alpha-AgGaO2 (R-3m) by HSE06 -> computed direct band gap 3.45 eV, computed band gap in the presence of spin-orbit coupling 2.02 eV; vs expt.: band gap 2.38 eV (α, delafossite); AgGaO2 (β, Pna21): band gap 2.1 eV
ZnMg31O32 (Pm-3m) by r2SCAN -> net magnetic moment μ 0.00 μB per atom
Sc3AsSe3 (Pm-3m) by r2SCAN -> shear modulus of elasticity 53 GPa, modulus of elasticity 130 GPa
InCsSb4 (I-4m2) by r2SCAN -> net magnetic moment μ 0.00 μB per atom
Ga2Rh3Yb (P6/mmm) by r2SCAN -> E_form -0.75 eV per atom
HgBa4Si (P21/m) by r2SCAN -> computed band gap Eg 0.00 eV
Yb2Al2O5 (Pnma) by r2SCAN -> shear modulus of elasticity 81 GPa, modulus of elasticity 208 GPa
In12Cd12CaNa4 (I-43m) by r2SCAN -> E_form -0.14 eV per atom